Crystal	System	Functional	Remark	Result
baddeleyite-type hafnium oxide	complex formed by Ca at the Hf position and an interstitial F atom, charge state -3	DFT-r2SCAN	-	O Bader charge (one atom, 2.0 Å from the defect center) -1.27 e; O Bader charge (one atom, 2.1 Å from the defect center) -1.27 e; O Bader charge (one atom, 2.6 Å from the defect center) -1.35 e; O Bader charge (one atom, 2.7 Å from the defect center) -1.28 e; Hf Bader charge (one atom, 2.8 Å from the defect center) 2.64 e; 2-atom average of the O net atomic charge (Bader) at 3.0 Å from the defect center -1.29 e
bare α-Al2O3(0001)	O atom (bonded to W, and to Al of the surface) of intact adsorbed WOCl4, coverage 0.73 per nm²	r2SCAN on r2SCAN+rVV10 geometries	partly dissociated, with a bond stretched by over 18%; at best metastable, as a reacted form is lower; a bond of the surface opens; less sure, as electrons probably drifted into a level that the hole pulls down	Bader charge on core-ionised O, counting the hole's positive charge -0.67 e; adsorbate's uptake of Bader electrons in response to core ionisation (overstates the charge transfer) 0.26
α-cristobalite SiO<sub>2</sub>(101) surface with 4.9 single silanol groups per nm²	surface O atom (bonded to Si, and to Sb of the adsorbate; 0.4 Å below the adsorbate-free surface's top heavy atom) beside the adsorbed product of the step O-H* + SbI3 → O-SbI2* + HI, 0.61 nm⁻² coverage	r2SCAN on r2SCAN+rVV10 geometries	the product may have lower forms	atoms-in-molecules (AIM) charge on O in the ground state -1.47 e